tetragonal NaBaZr₂F₁₁ (I4₁/a, #88) / r²SCAN shifted to the HSE06 gap / energy at which direct absorption first reaches 1 per micrometre 8.28 eV / computed offset of the absorption onset above the band gap 0.03 eV / energy at which direct absorption first reaches 10 per micrometre 8.54 eV / direct-transition absorption coefficient α(589 nm) 0.00 per μm / photovoltaic efficiency limit of a 0.5 μm film from direct optical transitions 0.0 %
Al3Np(BO3)4 (C2) / r²SCAN shifted to the HSE06 gap / energy at which direct absorption first reaches 1 per micrometre 3.89 eV / computed offset of the absorption onset above the band gap 0.02 eV / energy at which direct absorption first reaches 10 per micrometre 8.53 eV / direct-transition absorption coefficient α(589 nm) 0.00 per μm / photovoltaic efficiency limit of a 0.5 μm film from direct optical transitions 0.1 %
orthorhombic strontium thioaluminate (Fddd, #70) / r²SCAN shifted to the HSE06 gap / energy at which direct absorption first reaches 1 per micrometre 5.11 eV / computed offset of the absorption onset above the band gap 0.30 eV / energy at which direct absorption first reaches 10 per micrometre 5.64 eV / direct-transition absorption coefficient α(589 nm) 0.00 per μm / photovoltaic efficiency limit of a 0.5 μm film from direct optical transitions 0.0 %
triclinic Tl₂U₃TaO₁₂ (P1̄, #2) / r²SCAN+U shifted to the HSE06 gap / energy at which direct absorption first reaches 1 per micrometre 4.16 eV / computed offset of the absorption onset above the band gap 1.30 eV / energy at which direct absorption first reaches 10 per micrometre 4.44 eV / direct-transition absorption coefficient α(589 nm) 0.00 per μm / photovoltaic efficiency limit of a 0.5 μm film from direct optical transitions 0.9 %
monoclinic Ra₂BiTaO₆ (C2/m, #12) / r²SCAN shifted to the HSE06 gap + SOC / energy at which direct absorption first reaches 1 per micrometre 3.08 eV / computed offset of the absorption onset above the band gap 0.01 eV / energy at which direct absorption first reaches 10 per micrometre 3.68 eV / direct-transition absorption coefficient α(589 nm) 0.00 per μm / photovoltaic efficiency limit of a 0.5 μm film from direct optical transitions 3.6 %
rhombohedral RbMnBrCl₂ (R3̄m, #166) / r²SCAN+U+rVV10 shifted to the HSE06 gap / energy at which direct absorption first reaches 1 per micrometre 5.11 eV / computed offset of the absorption onset above the band gap 0.00 eV / energy at which direct absorption first reaches 10 per micrometre 5.29 eV / direct-transition absorption coefficient α(589 nm) 0.00 per μm / photovoltaic efficiency limit of a 0.5 μm film from direct optical transitions 0.0 %
trigonal KPbCeBr₆ (P3̄1c, #163) / r²SCAN+U shifted to the HSE06 gap / energy at which direct absorption first reaches 1 per micrometre 5.91 eV / computed offset of the absorption onset above the band gap 1.07 eV / energy at which direct absorption first reaches 10 per micrometre 7.32 eV / direct-transition absorption coefficient α(589 nm) 0.00 per μm / photovoltaic efficiency limit of a 0.5 μm film from direct optical transitions 0.0 %
tetragonal HfSnO₄ (I4₁md, #109) / r²SCAN shifted to the HSE06 gap / energy at which direct absorption first reaches 1 per micrometre 4.69 eV / computed offset of the absorption onset above the band gap 0.63 eV / energy at which direct absorption first reaches 10 per micrometre 5.67 eV / direct-transition absorption coefficient α(589 nm) 0.00 per μm / photovoltaic efficiency limit of a 0.5 μm film from direct optical transitions 0.0 %
rhombohedral Co₃B₇O₁₃Cl (R3c, #161) / r²SCAN+U shifted to the HSE06 gap / energy at which direct absorption first reaches 1 per micrometre 5.05 eV / computed offset of the absorption onset above the band gap 0.11 eV / energy at which direct absorption first reaches 10 per micrometre 6.13 eV / direct-transition absorption coefficient α(589 nm) 0.00 per μm / photovoltaic efficiency limit of a 0.5 μm film from direct optical transitions 0.0 %
tetragonal Y₂O₂IBr (P4mm, #99) / r²SCAN shifted to the HSE06 gap + SOC / energy at which direct absorption first reaches 1 per micrometre 4.99 eV / computed offset of the absorption onset above the band gap 0.60 eV / energy at which direct absorption first reaches 10 per micrometre 5.42 eV / direct-transition absorption coefficient α(589 nm) 0.00 per μm / photovoltaic efficiency limit of a 0.5 μm film from direct optical transitions 0.0 %
triclinic C₂₆H₃₂Cl₂MnN₄O₂ (P1̄, #2) / r²SCAN+rVV10 shifted to the HSE06 gap / energy at which direct absorption first reaches 1 per micrometre 4.04 eV / computed offset of the absorption onset above the band gap 0.11 eV / energy at which direct absorption first reaches 10 per micrometre 5.02 eV / direct-transition absorption coefficient α(589 nm) 0.00 per μm / photovoltaic efficiency limit of a 0.5 μm film from direct optical transitions 0.0 %
C20H24N4O6 (P-1) / r²SCAN+rVV10 shifted to the HSE06 gap / energy at which direct absorption first reaches 1 per micrometre 4.63 eV / computed offset of the absorption onset above the band gap 0.27 eV / energy at which direct absorption first reaches 10 per micrometre 4.87 eV / direct-transition absorption coefficient α(589 nm) 0.00 per μm / photovoltaic efficiency limit of a 0.5 μm film from direct optical transitions 0.0 %
rhombohedral BaCm(CO₃)₂F (R3̄m, #166) / r²SCAN shifted to the HSE06 gap / energy at which direct absorption first reaches 1 per micrometre 6.40 eV / computed offset of the absorption onset above the band gap 0.22 eV / energy at which direct absorption first reaches 10 per micrometre 7.85 eV / direct-transition absorption coefficient α(589 nm) 0.00 per μm / photovoltaic efficiency limit of a 0.5 μm film from direct optical transitions 0.0 %
monoclinic lithium peroxide (C2/m, #12) / r²SCAN shifted to the HSE06 gap / energy at which direct absorption first reaches 1 per micrometre 5.13 eV / computed offset of the absorption onset above the band gap 0.23 eV / energy at which direct absorption first reaches 10 per micrometre 5.86 eV / direct-transition absorption coefficient α(589 nm) 0.00 per μm / photovoltaic efficiency limit of a 0.5 μm film from direct optical transitions 0.0 %
rhombohedral BaMn₂(PO₄)₂ (R3̄, #148) / r²SCAN+U shifted to the HSE06 gap / energy at which direct absorption first reaches 1 per micrometre 6.02 eV / computed offset of the absorption onset above the band gap 0.34 eV / energy at which direct absorption first reaches 10 per micrometre 6.28 eV / direct-transition absorption coefficient α(589 nm) 0.00 per μm / photovoltaic efficiency limit of a 0.5 μm film from direct optical transitions 0.0 %
monoclinic Ca₄NdO(BO₃)₃ (Cm, #8) / r²SCAN shifted to the HSE06 gap (remark: 4f levels left out) / energy at which direct absorption first reaches 1 per micrometre 6.73 eV / computed offset of the absorption onset above the band gap 0.61 eV / energy at which direct absorption first reaches 10 per micrometre 7.17 eV / direct-transition absorption coefficient α(589 nm) 0.00 per μm / photovoltaic efficiency limit of a 0.5 μm film from direct optical transitions 0.0 %
orthorhombic Cs₆H₄S (Cmcm, #63) / r²SCAN+rVV10 shifted to the HSE06 gap / energy at which direct absorption first reaches 1 per micrometre 3.40 eV / computed offset of the absorption onset above the band gap 0.04 eV / energy at which direct absorption first reaches 10 per micrometre 3.77 eV / direct-transition absorption coefficient α(589 nm) 0.00 per μm / photovoltaic efficiency limit of a 0.5 μm film from direct optical transitions 1.7 %
monoclinic BaCuGaF₆ (C2, #5) / r²SCAN shifted to the HSE06 gap / energy at which direct absorption first reaches 1 per micrometre 3.79 eV / computed offset of the absorption onset above the band gap 0.41 eV / energy at which direct absorption first reaches 10 per micrometre 6.41 eV / direct-transition absorption coefficient α(589 nm) 0.00 per μm / photovoltaic efficiency limit of a 0.5 μm film from direct optical transitions 0.5 %
orthorhombic LaGd₃O₄Br₄ (Amm2, #38) / r²SCAN+rVV10 shifted to the HSE06 gap / energy at which direct absorption first reaches 1 per micrometre 5.74 eV / computed offset of the absorption onset above the band gap 0.19 eV / energy at which direct absorption first reaches 10 per micrometre 6.03 eV / direct-transition absorption coefficient α(589 nm) 0.00 per μm / photovoltaic efficiency limit of a 0.5 μm film from direct optical transitions 0.0 %
C20H31N8O11V3Zn2 (P1) / r²SCAN+rVV10 shifted to the HSE06 gap / energy at which direct absorption first reaches 1 per micrometre 4.15 eV / computed offset of the absorption onset above the band gap 0.70 eV / energy at which direct absorption first reaches 10 per micrometre 4.72 eV / direct-transition absorption coefficient α(589 nm) 0.00 per μm / photovoltaic efficiency limit of a 0.5 μm film from direct optical transitions 0.2 %
rhombohedral Zn₈O₂(BO₃)₃(OH)₃ (R32, #155) / r²SCAN shifted to the HSE06 gap / energy at which direct absorption first reaches 1 per micrometre 4.58 eV / computed offset of the absorption onset above the band gap 0.16 eV / energy at which direct absorption first reaches 10 per micrometre 6.41 eV / direct-transition absorption coefficient α(589 nm) 0.00 per μm / photovoltaic efficiency limit of a 0.5 μm film from direct optical transitions 0.0 %
monoclinic KHgF₂ (Pm, #6) / r²SCAN shifted to the HSE06 gap / energy at which direct absorption first reaches 1 per micrometre 4.58 eV / computed offset of the absorption onset above the band gap 1.04 eV / energy at which direct absorption first reaches 10 per micrometre 4.65 eV / direct-transition absorption coefficient α(589 nm) 0.00 per μm / photovoltaic efficiency limit of a 0.5 μm film from direct optical transitions 0.0 %
rhombohedral SrCaY₄S₈ (R3m, #160) / r²SCAN+rVV10 shifted to the HSE06 gap / energy at which direct absorption first reaches 1 per micrometre 3.79 eV / computed offset of the absorption onset above the band gap 0.33 eV / energy at which direct absorption first reaches 10 per micrometre 4.07 eV / direct-transition absorption coefficient α(589 nm) 0.00 per μm / photovoltaic efficiency limit of a 0.5 μm film from direct optical transitions 0.4 %
monoclinic strontium aluminum fluoride (P2₁/c, #14) / r²SCAN shifted to the HSE06 gap / energy at which direct absorption first reaches 1 per micrometre 10.11 eV / computed offset of the absorption onset above the band gap 0.29 eV / energy at which direct absorption first reaches 10 per micrometre 10.74 eV / direct-transition absorption coefficient α(589 nm) 0.00 per μm / photovoltaic efficiency limit of a 0.5 μm film from direct optical transitions 0.0 %